At the LDA level, NiPdIn$_4$ (P4/mmm, no. 123) shows a mixing energy relative to PdIn$_2$ and NiIn$_2$ in the Fm$\bar{3}$m structure of 3.078 meV/atom.